First-principles data

According to HSE06, Li2HgSiSe4 in #39 has a density of 4.746 g/cm³, a mean distance to the nearest neighbour of 2.383 Å, a lattice constant a of 8.383 Å, a lattice constant b of 8.413 Å and a lattice constant c of 11.08 Å.